- aqueous [In(C₂H₆O₇P₂)(OH)(H₂O)₃] complex, octahedral, singlet, ligand bound by 2 phosphoryl O, protonated at alcohol O and phosphoryl O ×2; ligand, in any protonation state: 1-hydroxyethane-1,1-diphosphonate: B3LYP-D4/C-PCM with no outer waters shortest bond length from In to the ligand's phosphoryl O 2.176 Å, longest bond length from In to the ligand's phosphoryl O 2.183 Å, bond length R(In–OH) 2.095 Å, shortest In–O(water) distance 2.233 Å, longest In–OH2 bond length 2.245 Å